FeMnPtAu5 (Pmm2); MS-PBEl; net moment 0.94 μB/atom
Zr2FeNi9 (P4/mmm); GGA-PBEsol; net moment 0.40 μB/atom
Ti4TaCrC4 (P3m1); LDA; net moment 0.00 μB/atom
TaFe2B4 (Immm); MS-B86bl; net moment 0.30 μB/atom
Ni7Si (Fm-3m), -2.4% uniaxial strain along [111]; GGA-PBEsol; net moment 0.31 μB/atom
beta-manganese monoboride; SCAN; net moment 1.04 μB/atom; vs observed: saturation moment per atom 0.96 μB (extrapolated to 0 K)
Y2MnNi4As3 (P-4m2); HSE06; net moment 0.46 μB/atom
MnSn2O2Cl2 (C2/m), spins up-up-down; B3LYP; net moment 0.24 μB/atom
Co5Ir (P4/mmm); OFR2; net moment 1.40 μB/atom
V2MoS4Se2 (P-6m2); rev-vdW-DF2; net moment 0.16 μB/atom
Os4FeGa5 (P4/mmm), ε_biax = -1.6% in the (110) plane; r2SCAN-L; net moment 0.16 μB/atom
Ba3ScRu2O9 (P-3m1); r²SCAN; net moment 0.00 μB/atom
Mn6SSe4Te (P3m1); LDA; net moment 2.43 μB/atom
Sc3TiO (Pm-3m); LDA (remark: not the ground state); net moment 0.00 μB/atom
CoZn2Se2O9 (P21/m); PBE+U; net moment 0.21 μB/atom
Cu8Co (I4/mmm); GAM; net moment 0.19 μB/atom
Mn3Pt (Pm-3n); GGA-PBEsol (remark: not the ground state); net moment 0.40 μB/atom
Pd3NiAu2 (P4/mmm), spins alternating (001) planes; PBEsol+SOC; net moment 0.00 μB/atom
V9O17 (P-1); sX-LDA; net moment 0.42 μB/atom
HfMoSe3Te (Pm); rVV10; net moment 0.14 μB/atom
Co2PdPt2 (C2/m); GGA-PBEsol; net moment 0.96 μB/atom
IrNi5 (C2/m); r²SCAN; net moment 0.78 μB/atom
Mn2AlGaN (P4/mmm), constrained to the Mn2RuGaN lattice; GGA-PBEsol; net moment 0.55 μB/atom
PuGe (Pnma); HSE06; net moment 2.91 μB/atom
Mn2Ag5Ga (P2/m); GGA-PBEsol; net moment 0.00 μB/atom
Mn4Co8ZnIn3 (Pm-3m), ε_biax = +0.5% in the (110) plane; GGA-PBEsol; net moment 1.03 μB/atom
KLaRu2O6 (C2/m); r²SCAN; net moment 0.40 μB/atom
gadolinium pyrosilicate (Gd2Si2O7) (C2/m); PBEsol+SOC; net moment 1.26 μB/atom
MgV2O5 (Cmcm); PBEsol+SOC; net moment 0.25 μB/atom
NpIr2Si2 (P4/nmm), ε_[001] = +2.25%, uniaxial; HSE06 (remark: not the ground state); net moment 0.79 μB/atom
Cd3MnTe4 (R3m), spins alternating (10-10) planes; r²SCAN; net moment 0.00 μB/atom
MgNi2O3 (Cmmm); SCAN+rVV10; net moment 0.23 μB/atom